- Li3YAs2 (lithium yttrium arsenide) (space group P-3m1): MGGAC effective mass of electrons 0.37 m_0
- Mo-Ir-Pt compound MoIr3Pt4 (space group I4/mmm), in the MoCo3Pt4 lattice: LAK density of states within about 0.2 eV of the Fermi energy 1.069 states/eV per atom
- W2Au10Zn3Pd (space group Amm2): r²SCAN longest Au bond length in the first coordination shell 3.035 Å
- PbBa4SeI2 (space group P2/m): PBEsol average volume per atom 41.4 Å³ per atom
- FeCoPd6 (space group P4/mmm): PBEsol density of states within about 0.2 eV of the Fermi energy 1.329 states/eV per atom, spin polarization near E_F -61.83 %, polycrystalline shear modulus in the Voigt-Reuss-Hill approximation 75.13 GPa, isotropic Young's modulus in the Voigt–Reuss–Hill (VRH) scheme 200.4 GPa, C11 261.0 GPa, C12 172.6 GPa
- C3H2F6O4S2 (space group P2_1), P = 1 GPa: sX-LDA calculated direct band gap 7.044 eV
- Mg3Sc2Co2 (space group C2/m), -2.4% uniaxial strain along [001]: PET-OMat-S (machine-learned potential) average volume per atom 18.6 Å³ per atom
- AlIn2P2Sb (space group P-3m1): PET-OMat-S (machine-learned potential) C44 29.88 GPa, Poisson's ratio (Voigt–Reuss–Hill average) 0.332, polycrystalline longitudinal sound velocity 4.242 km s⁻¹, S-wave velocity of the polycrystalline material 2.127 km s⁻¹, Debye temperature from elastic constants 253.8 K
- In-Ni compound InNi4 (space group Immm), ↑↓↑↓ spin stacking of (010) planes: r²SCAN density of states within about 0.4 eV of the Fermi energy 1.347 states/eV per atom, largest single-site spin moment (m_max) 0.146 μB, relative energy E_rel (FM-initialized state taken as zero) 40.74 meV per Ni atom
- HfIr7 (space group Fm-3m): HSE06 density of states within about 0.2 eV of the Fermi energy 0.426 states/eV per atom
- ScGaV2O8 (scandium gallium vanadium oxide) (space group P-1): PBEsol effective mass of electrons 2.38 m_0
- Li2Pb2STeF2 (space group P4mm): LDA effective mass of electrons 0.27 m_0